Calculations on AgAuIn4 in P-3m1 (4 + 4 superlattice) with DFT (r2SCAN) yield a D_calc of 9.256 g/cc, a mean nearest-neighbor separation of 2.870 Å, a unit-cell parameter a of 3.461 Å, a lattice constant c of 52.85 Å, a mean interatomic distance between silver and its 6 nearest neighbouring atoms of 2.903 Å and a mean interatomic distance between gold and its 6 nearest neighbouring atoms of 2.837 Å. Calculations on AsCa2PPbSn in Pm (2/2 superlattice) with DFT (PBEsol) yield a B_0 of 46 GPa. Calculations on Al3Co2Mo in P4/mmm with DFT (PBEsol) yield a formation energy per atom of -0.40 eV per atom. Calculations on a 2D sheet of Bi2Po2S (2L, parallel, top-layer Po over bottom-layer Bi) with rev-vdW-DF2 yield a calculated electronic band gap of 0.41 eV. With MS1, we obtain for A15 AuTa3 a density of states within about 0.4 eV of the Fermi energy of 1.103 states/eV per atom. With DFT (PBEsol), we obtain for PRuSe in P21/c a V/N of 16.1 Å3/atom. Calculations on B3MoV in Amm2 (1/1 superlattice) with r2SCAN+SOC (remark: doubtful: it includes the strain energy of another functional's geometry) yield a formation energy per atom of -0.63 eV per atom. With optB86b-vdW, we obtain for CrPt in P4/mmm a formation energy per atom of -0.13 eV per atom. Calculations on Ni2CuSn in Amm2 with TM (remark: doubtful: it includes the strain energy of another functional's geometry) yield a formation energy per atom of -0.21 eV per atom. Calculations on Ba4GeP in P4/mmm with DFT (PBEsol) yield an elastic constant C33 of 54.88 GPa, an elastic constant C44 of 5.58 GPa, a Poisson's ratio (Hill) of 0.338, a polycrystalline longitudinal sound velocity of 2.924 km s⁻¹, an aggregate shear-wave velocity V_S of 1.448 km s⁻¹ and an elastic Debye temperature θ_D of 143.7 K. Calculations on AsCaPRb2Sr in Pmm2 (1/1 superlattice) with DFT (LDA) (remark: doubtful: it includes the strain energy of another functional's geometry) yield a formation energy per atom of -0.80 eV per atom. Calculations on distrontium cuprate in Immm with r2SCAN+rVV10 yield a density of states within about 0.4 eV of the Fermi energy of 0.122 states/eV per atom. With DFT (PBEsol), we obtain for FeHfZn4 in F-43m a V/N of 13.7 Å3/atom. Calculations on Ni3Pt in P63/mmc with PET-OMat-S (machine-learned potential) yield a V/N of 12.1 Å3/atom. With r2SCAN+SOC, we obtain for HfSe4V in P-3m1 (1/1 superlattice) a density of states within about 0.4 eV of the Fermi energy of 0.400 states/eV per atom, a largest atomic spin magnetic moment of 1.459 Bohr magnetons and a maximum magnitude of the site-projected orbital moment of 0.033 Bohr magnetons. Calculations on AuCu2Fe2NiPt2 in P-4m2 (2/2 superlattice) with DFT (PBEsol) yield a formation energy per atom of -0.08 eV per atom. Calculations on BiHf3InMnZr3 in P-6 (1/1 superlattice) with DFT (PBEsol) yield a formation energy per atom of -0.22 eV per atom. With WC, we obtain for FeNi2W in P4/mmm a density of states within about 0.4 eV of the Fermi energy of 0.766 states/eV per atom. Calculations on MnCu4ZnInGa in P4/mmm (1 + 1 superlattice) with DFT (r2SCAN) yield a magnetic moment of 0.48 μB per atom. With optB86b-vdW, we obtain for AsCrMnP in Pm (1/1 superlattice) a magnetic moment of 0.70 μB per atom. With DFT (PBEsol), we obtain for Al2Cu4NbTi in P4/mmm (1/1 superlattice) a formation energy per atom of -0.17 eV per atom. With AM05, we obtain for Ca2CdGa6Li in P-4m2 (1/1 superlattice) a density of states within about 0.4 eV of the Fermi energy of 0.315 states/eV per atom. With LDA+SOC, we obtain for a sheet of SnAt2 (two layers, turned 180°, At over Sn) an ionisation energy of 5.00 eV. Calculations on Y2SiGe in Amm2 (1 + 1 superlattice) with DFT (PBEsol) yield a density of states within about 0.4 eV of the Fermi energy of 0.519 states/eV per atom.